We ran B3LYP+SOC on Ba2YLuO5 [P1] and found that its excess enthalpy over a mechanical mixture of Ima2 Ba₂Lu₂O₅ and Ima2 Ba₂Y₂O₅ is -0.027 meV per atom.